ordered SnGeTe2.25S0.75 in P1 by rVV10 (remark: doubtful: the gap is so narrow that the bands may be inverted) → mh* (harmonic average over directions) 0.666 m0
AlWN2 in P3m1 by MACE-MPA-0 (machine-learned potential) → incompressibility 229 GPa